With WC, we obtain for Y₃NiAl₄ [Im3̄m] (remark: doubtful: it includes the strain energy of another functional's geometry) a mixing energy relative to YAl and NiAl in the Pm3̄m structure of 303.9 meV per atom.

Calculations on YNi3Al4 [Im-3m] with DFT-r2SCAN (remark: doubtful: the cell and its end members may not have kept one structure) yield a mixing energy relative to YAl and NiAl in the Pm3̄m structure of 599.4 meV per atom.

With DFT-HSE06, we obtain for YNiAl₂ [P4/mmm] (remark: doubtful: it includes the strain energy of another functional's geometry) a mixing energy relative to YAl and NiAl in the Pm3̄m structure of 288.6 meV per atom.